{"compound": "AsBiSb", "space_group": "Cm", "method": "r2SCAN+rVV10", "ε″ (interband, 0.5 eV)": 70, "ε″ (interband, 0.75 eV)": 54, "ε″ (interband, 1 eV)": 52, "ε″ (interband, 1.25 eV)": 51, "ε″ (interband, 1.5 eV)": 49, "ε″ (interband, 2 eV)": 40}